DFT results

Compound; Space group; Method; Volume [Å³/atom]
RhFeLi3O5; P-1; r2SCAN+U; 9.0